hexagonal ruthenium (space group P63/mmc, #194), germanium atoms randomly occupying ruthenium lattice sites, 12.0 defects per 100 lattice sites by DFT (PBEsol) -> shortest distance from Ge to the nearest Ge 2.71 Å, shortest distance from Ge to the nearest Ru 2.51 Å, shortest distance from Ru to the nearest Ru 2.53 Å